DFT results

We ran r2SCAN+U+rVV10 on Bi₂NiO₅ [#14] and found that its enthalpy of formation is -1.2 eV per atom. We ran r2SCAN+U on F₆FeMo [#13] and found that its enthalpy of formation is -2.7 eV per atom.